Simulation summary

1. amorphous SiO2 with 4.1 F per nm², etch step (*O)SiF3 + HF(g) + HF(g) → *OH + HF(g) + SiF4(g) (HF breaking the last Si-O back bond, with a second HF as the proton's relay; once the site has reacted with 2 HF), at the Si that starts bonded to F at 1.56, F at 1.57, F at 1.57 and O at 1.60 Å, whose 1.60 Å bond breaks, 1.45 nm² cell: HSE06-D3(BJ)//r2SCAN+rVV10 (remark: not checked against measurements; one patch of a glass that a learned potential made; one site of one small amorphous model; the surface is metastable, as it has a lower form) pre-reaction coadsorption energy of the two molecules (negative values indicate binding) -0.94 eV, reaction energy ΔEr (free reactants → free products) 0.03 eV, energy of the adsorbed products relative to the separated reactants -0.46 eV, ΔE for desorbing both volatile reaction products 0.49 eV
2. AlN(10-10) surface with one OH on every surface Al atom and one H on every surface N atom, etch step *Al + *OH + HF(g) + NH3(g) → *Al-F + H2O(g) + NH3(g) (HF turning OH into H2O, with NH3 as the proton's relay), supercell cross-section 0.93 nm²: rev-vdW-DF2//r2SCAN+rVV10 (remark: not checked against measurements; the surface is metastable, as it has a lower form) pre-reaction coadsorption energy of the two molecules (negative values indicate binding) -1.25 eV, reaction energy ΔEr (free reactants → free products) -0.40 eV, energy of the adsorbed products relative to the separated reactants -1.43 eV, ΔE for desorbing both volatile reaction products 1.03 eV
3. Si(111), with one OH on each top Si atom, etch step (*Si)3Si(OH) + H2O(g) + H2O(g) → (*Si)2Si(OH)2 + *SiH + H2O(g) (H2O breaking the Si-Si back bond, with a second H2O as the proton's relay), 1.15 nm² cell: r2SCAN+rVV10 (remark: not checked against measurements) pre-reaction coadsorption energy of the two molecules (negative values indicate binding) -1.76 eV, reaction energy ΔEr (free reactants → free products) -0.36 eV, reaction energy from separated reactants to separated products at the most favorable site found -0.53 eV, energy of the adsorbed products relative to the separated reactants -1.17 eV
4. hydroxylated MgO(111), with 13.1 bridging OH per nm², etch step *Mg + *OH + HF(g) + NH3(g) → *Mg-F + H2O(g) + NH3(g) (HF turning OH into H2O, with NH3 as the proton's relay), 0.91 nm² cell: rev-vdW-DF2//r2SCAN+rVV10 (remark: not checked against measurements) pre-reaction coadsorption energy of the two molecules (negative values indicate binding) -1.14 eV, reaction energy from separated reactants to separated products at the most favorable site found -0.92 eV
5. H/Si0.5Ge0.5(100)-(2×1) at a coverage of one H on each dimer atom, etch step (*Si)Ge(OH)3 + H2O(g) + H2O(g) → *SiH + Ge(OH)4(g) + H2O(g) (H2O breaking the last Ge-Si back bond, with a second H2O as the proton's relay; once the site has reacted with 2 H2O), Ge center with bond distances of 1.78, 1.79 and 1.80 Å to O and 2.39 Å to Si before reaction, 2.39 Å bond cleaved, 1.22 nm² simulation cell: HSE06-D3(BJ)//r2SCAN+rVV10 (remark: not checked against measurements; one random arrangement of the alloy) pre-reaction coadsorption energy of the two molecules (negative values indicate binding) -1.04 eV
6. β-Si3N4(10-10) (NH2: 4.5 nm⁻², NH: 4.5 nm⁻²), etch step (*N)3Si(NH2) + HF(g) + HF(g) → (*N)3SiF + HF(g) + NH3(g) (HF replacing NH2, with a second HF as the proton's relay), supercell cross-section 1.32 nm²: HSE06-D3(BJ)//r2SCAN+rVV10 (remark: not checked against measurements; a proton is already shared or passed in the adsorbed state) pre-reaction coadsorption energy of the two molecules (negative values indicate binding) -1.85 eV